Crystal & Symmetry & Case & Theory & Result \\
\hline
ReMoO$_6$ (rhenium molybdenum oxide) & No. 129 & - & DFT-PBEsol & formation energy -1.83 eV per atom \\
Ag2CuIn & P3m1 & - & PET-MAD-S 1.6 (machine-learned potential) & volume 17.4 Å³ per atom \\
Al$_4$HfZrC$_5$ (aluminum hafnium zirconium carbide) & No. 160 & biaxially strained by -3% in the (0001) plane & LDA (VWN) & density of states within about 0.4 eV of the Fermi level 0.166 states/eV per atom \\
GeSiN$_2$O & No. 4 & - & DFT-r2SCAN & electron effective mass 0.42 electron masses \\